{"compound": "4H-SiC", "space_group": "P63mc", "system": "O on C's site next to P on Si's site, in its lowest form at each charge", "method": "DD-r2SCAN", "remark": "not checked against measurements", "P_min (q = +2, EF at VBM), lowest principal value of the elastic dipole tensor Pij (P > 0 for expansion) [eV]": -12.9, "middle eigenvalue of the elastic dipole tensor, charge state +2, EF at the valence band maximum (positive for lattice expansion) [eV]": -2.9, "largest eigenvalue of the defect force-dipole tensor at charge +2, with the Fermi level at the valence band edge (positive when the defect expands the lattice) [eV]": 14.4}
{"compound": "gas-phase ion-pair formation e⁻ + Ru(Me-amd)2(CO) → Ru(Me-amd)(CO)⁺ + Me-amd⁻ + e⁻", "system": "Me-amd: N,N'-dimethylacetamidinato", "method": "B2GP-PLYP-D3(BJ)//ωB97X-D3(BJ)", "remark": "not checked against measurements", "thermodynamic threshold energy at 0 K [eV]": 8.64}
{"compound": "SiClCH₃* → SiCH₃* + Cl* on the Si-terminated tetragonal WSi₂(112) surface", "method": "optB88-vdW//rev-vdW-DF2", "remark": "not checked against measurements", "reaction energy for separately adsorbed reactants and products [eV]": -0.26}
{"compound": "aqueous oxidation of the Si-Si bond of Si(OH)3-SiH2BH3⁻ (a cluster model of boron-doped silicon) by H2O2", "system": "3 additional explicit water molecules, 1 M etchant, stepwise oxidation", "method": "PBE0-D3(BJ)/SMD//B3LYP-D4", "remark": "this method missed its lab check; a lower path may exist", "effective activation Gibbs energy at 25 °C (maximum rise above the lowest preceding minimum, reactants included) [kJ/mol]": 108.9, "log10 of the reaction rate per bond in 1/s from the Eyring equation at 25 °C with 1 M etchant": -6.3}
{"compound": "loss of one H atom from adsorbed CH₃CH₂O to the Ir(111) surface, leaving CH₃CHO* and H*", "method": "rev-vdW-DF2", "remark": "this method missed its lab check", "transition-state energy relative to the adsorbed reactant [eV]": 0.19}
{"compound": "β-Si3N4", "space_group": "P63/m", "system": "Mn migration by the interstitial mechanism, path: the lowest for long-range travel along one line, charge 0", "method": "DFT-HSE06", "remark": "not checked against measurements", "diffusion energy barrier [eV]": 0.35, "migration volume (positive if pressure raises the barrier) [Å³]": 1.0}
{"compound": "fourth transition state in the aqueous cleavage of the Si-N bond of Si(NH2)F2-N(SiH3)2 (a cluster model of silicon nitride) by water", "system": "3 further explicit waters, in pure water, associative path; at this point: 3 H transfers", "method": "B3LYP-D4/C-PCM", "distance between the central Si and the leaving N [Å]": 1.900, "imaginary frequency magnitude [cm⁻¹]": 602}
{"compound": "reaction of Sn(OH)₂F–OSn(OH)₃ (model compound for SnO₂) with HF and the H₃O⁺ ion that cleaves the Sn–O linkage in water", "system": "3 more waters included explicitly, 1 mol dm⁻³ etchant with its components already associated, metal first takes up the new ligand", "method": "LC-ωPBE-D3(BJ)/SMD//B3LYP-D4", "remark": "this method missed its lab check; in ωB97M-V/SMD it lies below a neighboring minimum, so is no barrier from that side; includes the metal's uptake of water; the metal may hold too few waters; forms with a further bridge, which can be much lower, were left out", "free energy at 25 °C of the second activated complex (2 hydrogen transfers) relative to the sum of the individual reactant free energies [kJ/mol]": -100.3}
{"compound": "rutile stannic oxide", "space_group": "No. 136", "system": "Pt_Sn, neutral defect, directionally averaged", "method": "r2SCAN + T-matrix and Boltzmann transport", "remark": "this method missed its lab check", "critical defect concentration for a 10% drop in κL at 300 K [cm⁻³]": 8.5e+19}
{"compound": "pristine Ru(0001)", "system": "surface Ru atom (bonded to 9 Ru, and to O of the adsorbate; 0.1 Å above the adsorbate-free surface's top heavy atom) beside intact adsorbed SiMe3(OEt), at a coverage of 0.99/nm²", "method": "r2SCAN on r2SCAN+rVV10 geometries", "remark": "at best metastable, as a reacted form is lower", "Ru Bader charge (ground state) [e]": 0.09, "net Bader charge of the core-ionized ruthenium atom, core-hole charge included [e]": -0.18}
{"compound": "O vacancy near the interface of SiO₂ on the ±c polar faces of 4H-SiC", "system": "0.9 Å into the amorphous SiO2 from interface 1, the Si face, (0001), of 4H-SiC against SiO2, total charge +1, reaction: Si-H-Si → Si-Si + H on a nearby anion", "method": "r2SCAN + harmonic transition-state theory", "remark": "one path at one site in one model; only H's modes are counted; no tunnelling; not checked against measurements", "forward H/D kinetic isotope effect at 125 °C": 2.0, "forward H/D kinetic isotope effect at 400 °C": 1.6}
{"compound": "*HCO → *CH + *O on TaSi₂(101̄2) (Si-terminated)", "method": "r2SCAN+rVV10//rev-vdW-DF2", "remark": "the same calculation in rev-vdW-DF2 missed its lab check", "transition-state energy relative to the adsorbed reactant [eV]": 0.26}
{"compound": "Pt(111) with adsorbed BCl₃ and no other surface species or termination layer", "system": "not dissociated, surface concentration 0.94E14 cm-2", "method": "r2SCAN+rVV10", "remark": "this method missed its lab check", "E_ads (negative for stable adsorption) [eV]": -1.25}
{"compound": "amorphous Al2O3 on amorphous InGa3Zn2O8", "system": "In atom (bonded to 5 O at 2.03 to 2.31 Å; 3.1 Å from the defect's centre; 2.4 Å into the amorphous InGa3Zn2O8 from the interface) at an O vacancy with added 2 H (charge +4; 0.7 Å into the amorphous InGa3Zn2O8 from the interface) in a stack", "method": "HSE06 ΔSCF", "remark": "atoms' shifts narrowly missed their lab check; one small model of the interface; includes a wider rearrangement of the stack; the passivant doesn't stay bonded at the defect", "defect-induced shift in the In 3d binding energy of the same atom [eV]": 0.99}
{"compound": "clean NiSi(010) surface (indexed in Pnma with b as the shortest axis)", "system": "C atom (in CH2F; bonded to 2 H and F, and to Si of the surface) of reacted CH2F2 (split into CH2F (on Si) and F (on Si)), at a coverage of 0.89/nm²", "method": "r2SCAN ΔSCF on r2SCAN+rVV10 geometries", "remark": "not checked against measurements; the thin slab distorts; the surface is metastable, as it has a lower form; other products may be lower", "chemical shift of the carbon 1s binding energy relative to C with 2 H and 2 F neighbours in CH₂F₂ vapour, with the surface's pre-adsorption work function added [eV]": -6.16, "initial-state contribution to the C 1s core-level shift relative to C bonded to 2 H and 2 F in gas-phase CH₂F₂, after adding the work function of the adsorbate-free surface [eV]": -2.54, "final-state (screening) part of the C 1s shift (relative to C bonded to 2 H and 2 F in gaseous CH2F2, after adding the adsorbate-free surface's work function) [eV]": -3.62}
{"compound": "bare TiN(100) versus amorphous SiO2 with 4.1 OH per nm²", "system": "initial uptake of bis(ethylbenzene)molybdenum with no inhibitor, precursor at 10 Pa", "method": "transition-state theory on r2SCAN+rVV10 (no better than guessing on published processes)", "remark": "this method missed its lab check on sticking probabilities; first steps on ideal surfaces, not a film's selectivity; one patch of a glass that a learned potential made; the limits are for a further step that takes 1 s or no time; the slab has a lower form; this approach missed its lab check on selectivity; uptake on SiO2 is rough; uptake on TiN(100) may be too high", "lower limit of lg(r_TiN(100)/r_SiO₂) at 150 °C": 1.9, "lower limit of lg(r_TiN(100)/r_SiO₂) at 250 °C": 1.5, "lower limit of lg(r_TiN(100)/r_SiO₂) at 350 °C": 1.3, "upper limit of log10 of the uptake rate on TiN(100) over that on SiO₂ at 150 °C": 7.4, "upper limit of log10 of the uptake rate on TiN(100) over that on SiO₂ at 250 °C": 5.4, "upper limit of log10 of the uptake rate on TiN(100) over that on SiO₂ at 350 °C": 6.7}